DFT results

ordered GaTe₀.₅Se₀.₅ (P6̄m2, No. 187), uniaxial strain ε = -2% along [11̄00] by PBE+D3(BJ) => energy relative to the unstrained cell 2.528 meV/atom, uniaxial stress, positive in tension -1.501 GPa
AlN (F-43m), +0.75% uniaxial strain along [111] by PBEsol+D3(BJ) => energy relative to the unstrained cell 0.743 meV/atom, uniaxial stress, positive in tension 3.024 GPa
ordered Sn₀.₅Ge₀.₅Se₀.₅Te₀.₅, freestanding sheet, +1.6% uniaxial strain along the shortest lattice vector by rev-vdW-DF2 => energy relative to the unstrained cell 0.848 meV/atom, uniaxial stress, positive in tension 0.736 N/m
NiRb₂Te₂ (Immm, No. 71), uniaxial strain ε = +1% along [010] by r2SCAN+rVV10 => energy relative to the unstrained cell 0.335 meV/atom, uniaxial stress, positive in tension 0.323 GPa
ordered Sn₀.₅Ge₀.₅Se (R3̄m, No. 166), sheared by +1.8% between the [112̄0] and [11̄00] axes by rev-vdW-DF2 => energy relative to the unstrained cell 0.953 meV/atom, shear stress 0.659 GPa
Al4Te2SeS (P3m1), -3% biaxial strain in the (0001) plane by PBE+D3(BJ) => energy relative to the unstrained cell 16.18 meV/atom, mean in-plane stress, positive in tension -3.380 GPa
1T-HfS2 (P-3m1), -1.5% biaxial strain in the (0001) plane by DFT (LDA) => energy relative to the unstrained cell 5.378 meV/atom, mean in-plane stress, positive in tension -2.848 GPa
cadmium monoantimonide (Pbca, No. 61), under biaxial strain of -3% in the (010) plane, other dimensions fixed by DFT (PBE) (remark: doubtful) => energy relative to the unstrained cell 17.12 meV/atom
Cu12Sn3Sb (Pmm2), +1.5% biaxial strain in the (001) plane, other dimensions held by DFT (PBE) (remark: doubtful) => energy relative to the unstrained cell 4.611 meV/atom
PbSiGe₆ (Amm2, No. 38), uniaxial strain ε = +1.6% along [010] by DFT (PBE) => energy relative to the unstrained cell 1.565 meV/atom, uniaxial stress, positive in tension 1.302 GPa
ordered In₀.₅Al₀.₅P₀.₅As₀.₅ (Pmm2, No. 25), sheared by +1.5% between the [100] and [001] axes by PET-MAD-S 1.6 (machine-learned potential) => energy relative to the unstrained cell 0.847 meV/atom, shear stress 0.723 GPa
ordered WS₀.₂₅Se₁.₅Te₀.₂₅ (Cm, No. 8), ε_biax = -1.5% in the (100) plane by GFN1-xTB (tight binding) => energy relative to the unstrained cell 5.247 meV/atom, mean in-plane stress, positive in tension -3.111 GPa
SnHfSr₂O₆ (I4/m, No. 87), +2% [110] uniaxial strain, lateral dimensions fixed by SevenNet-0+D3(BJ) (machine-learned potential) => energy relative to the unstrained cell 4.157 meV/atom, uniaxial stress, positive in tension 4.796 GPa
Cd₃SeTe₂ (C2, No. 5), under biaxial strain of +3% in the (001) plane, other dimensions fixed by bond-order (force field) (remark: doubtful: it relaxed to a cell whose proportions differ from the given one's by over 8%) => energy relative to the unstrained cell 11.03 meV/atom, mean in-plane stress, positive in tension 1.959 GPa
Sn2SSe (P4/mmm), -1.6% uniaxial strain along [100] by DFT (PBE) => energy relative to the unstrained cell 1.259 meV/atom, uniaxial stress, positive in tension -0.809 GPa
ordered K₀.₅Na₀.₅NbO₃ (R3m, No. 160), sheared by +3.6% between the [0001] and [11̄00] axes by DFT (PBE) => energy relative to the unstrained cell 0.970 meV/atom, shear stress 0.807 GPa
ordered W₀.₅Mo₀.₅S₁.₂₅Se₀.₇₅, freestanding sheet, in-plane uniaxial ε = +1.2%, ⊥ shortest lattice translation by PET-MAD-S 1.6+D3(BJ) (machine-learned potential) => energy relative to the unstrained cell 1.666 meV/atom, uniaxial stress, positive in tension 1.472 N/m
CdZn₃Mg₂O₆ (Cm, No. 8), +3% [010] uniaxial strain, lateral dimensions fixed by SevenNet-0+D3(BJ) (machine-learned potential) => energy relative to the unstrained cell 6.098 meV/atom, uniaxial stress, positive in tension 5.031 GPa
Mo₆W (Fmmm, No. 69), ε_biax = -1% in the (010) plane by PET-MAD-S 1.6 (machine-learned potential) => energy relative to the unstrained cell 3.467 meV/atom, mean in-plane stress, positive in tension -3.595 GPa
CuAlCr4S8 (F-43m), +1.5% biaxial strain in the (001) plane by CHGNet 0.3.0 (machine-learned potential) => energy relative to the unstrained cell 1.806 meV/atom, mean in-plane stress, positive in tension 1.099 GPa
HgAuNi₆ (P6̄m2, No. 187), ε_biax = +1.5% in the (112̄0) plane by PET-OMat-S (machine-learned potential) => energy relative to the unstrained cell 3.931 meV/atom, mean in-plane stress, positive in tension 3.322 GPa
ZnAl2O4 spinel (Fd-3m), +2.25% uniaxial strain along [111] by rigid-ion Morse (force field) => energy relative to the unstrained cell 4.761 meV/atom, uniaxial stress, positive in tension 7.315 GPa
Co₃GdB₂ (P6/mmm, No. 191), uniaxial strain ε = -1.5% along [0001] by SevenNet-l3i5 (machine-learned potential) => energy relative to the unstrained cell 0.863 meV/atom, uniaxial stress, positive in tension -1.639 GPa
rutile zinc(II) fluoride (P4₂/mnm, No. 136), ε_biax = +1.6% in the (001) plane by DFT (PBE) => energy relative to the unstrained cell 1.756 meV/atom, mean in-plane stress, positive in tension 1.812 GPa